1. NiPdSi2 in Pmn2_1, in the CoNiSi2 lattice: HSE06 density of states within about 0.2 eV of the Fermi level 0.194 states/eV per atom
2. HgCd2Mg2Te5 in R3m, under 4.5 GPa: r²SCAN volume 32 Å³/atom
3. Al4P3As in Amm2: optPBE-vdW longitudinal speed of sound in a polycrystal 7.253 km/s, transverse speed of sound in a polycrystal 4.174 km/s, elastic Debye temperature 495.3 K
4. Ge4PbC3 in P3m1, in the Ge4SnC3 lattice: HSE06 (remark: doubtful) density of states within about 0.2 eV of the Fermi level 0.091 states/eV per atom